Calculations on Cs2Pb2IBr5 in Cm with PBEsol (remark: doubtful) yield a hole eff. mass (directional harmonic avg.) of 0.665 mₑ.
With r²SCAN, we obtain for the N_O defect (4-fold site) in MnNaGe2O6 in C2/c (x_N = 4.17%) a total magnetization of the cell of 15 Bohr magnetons and a largest single-site spin moment (m_max) of 3.497 Bohr magnetons.
With HSE06, we obtain for a (001)-oriented Fe4Mn surface in Fmmm (film thickness 9.9 Å) a density of states within about 0.2 eV of the Fermi energy of 0.546 states/eV per atom, a spin polarisation near the Fermi level of -62.33 % and a largest single-site spin moment (m_max) of 3.493 Bohr magnetons.
Calculations on a (10-11)-oriented Ag4Au surface in R-3m (film thickness 9.9 Å) with HSE06 yield a calculated energy gap of 0.00 eV.
Calculations on the Cd_Cu defect in CuCaAs in P31m (1 in every 9 substituted) with HSE06 (remark: doubtful: it includes the strain energy of another functional's geometry) yield a substitution energy E_sub of 0.95 eV.
With HSE06, we obtain for the Ge_Sn defect (site 1 of 2) in Sn3CuPd12 in P4/mmm (1 in every 6 substituted) a substitution energy E_sub of 0.31 eV.
Calculations on MgSr3P in Pm-3m with MN15-L yield a density of states within about 0.4 eV of the Fermi energy of 0.943 states/eV per atom.
Calculations on a neutral Ge-on-Fe antisite in Mg2FeRh4Ge in P4/mmm (32-atom cell) with r2SCAN+rVV10 yield a density of states within about 0.4 eV of the Fermi energy of 0.237 states/eV per atom, a spin polarisation near the Fermi level of -11.64 %, a total magnetization of the cell of 14.14 Bohr magnetons and a largest single-site spin moment (m_max) of 3.576 Bohr magnetons.
As measured, NaO3Cl (P213) has a formation enthalpy of -365.8 kJ/mol (298 K). With r2SCAN+D3(BJ), we obtain for NaO3Cl in P213 a formation energy of -0.78 eV per atom.
Calculations on Hg5S2Te3 in I-4m2 with HSE06 yield a calculated gap between the highest occupied and lowest unoccupied levels of 0.000 eV.
Calculations on a (010)-oriented CsAsH2 surface in Cm (film thickness 11.9 Å) with WC yield a calculated minimum direct band gap of 2.013 eV.
Calculations on the neutral v_Al defect (site 2 of 2) in Al4Co5Mn in P4/mmm (cell size N_atoms = 40) with r²SCAN (remark: doubtful) yield a total magnetization of the cell of 18.14 Bohr magnetons.
Calculations on the (010) surface of RaN2 in C2/c (6.7 Å film) with r²SCAN yield a surface formation energy of 0.61 J/m^2.
With r²SCAN, we obtain for the neutral Mn_Cu defect in Al4CuMn3 in P4/mmm (cell size N_atoms = 32) an average outward relaxation of the first-neighbor shell around the defect of 0.003 angstrom and a largest displacement of a host atom of 0.051 angstrom.
Calculations on CrV5 in Cmmm with LDA yield a density of states within about 0.4 eV of the Fermi energy of 1.387 states/eV per atom.
With LDA, we obtain for the (010) surface of RuSbAs in P21/c (16.1 Å film) (remark: doubtful: it includes the strain energy of another functional's geometry) a surface formation energy of 1.53 J/m^2.
With r²SCAN, we obtain for AlV8Ge2 in C2/m a density of states within about 0.4 eV of the Fermi energy of 0.753 states/eV per atom, a G_Hill of 83.75 GPa, a VRH-averaged elastic modulus E of 218.1 GPa, a Poisson's ratio from the Hill-averaged bulk and shear moduli of 0.302, a longitudinal wave velocity of the polycrystalline aggregate of 6.766 km s⁻¹ and a polycrystalline transverse sound velocity of 3.604 km s⁻¹.
With r²SCAN, we obtain for a (110)-oriented monoclinic V6C5 surface in C2/m (film thickness 12.5 Å) a density of states within about 0.2 eV of the Fermi energy of 0.563 states/eV per atom.
Calculations on the Ni_Pt defect (next to 5 Al and 7 Pt) in Al3Pt5 in Pbam (1 in every 20 substituted) with r²SCAN yield a substitution energy E_sub of 0.49 eV.
Calculations on a 2D sheet of tetragonal bismuth oxychloride (1L nanosheet) with LDA yield a valence band maximum below the vacuum level of 7.67 eV.
Calculations on the neutral v_Rb defect in Na5RbAs2 in Immm (relative to the pure elements, supercell of 32 atoms) with PET-OMat-S (machine-learned potential) yield a defect formation energy of 1.52 eV.
With r2SCAN+D3(BJ), we obtain for Mo2Ti2NbS10 in Cm a cell length a of 27.45 angstrom, a b-axis length of 3.249 angstrom and a lattice parameter c of 6.297 angstrom.
Calculations on a (10-10)-oriented WNiP2 surface in P63/mmc (film thickness 5.7 Å) with r²SCAN yield a WF of 4.99 eV.
With PBEsol, we obtain for Ca2Zr3O8 in C2/m a mean atomic volume of 14.1 Å^3/atom.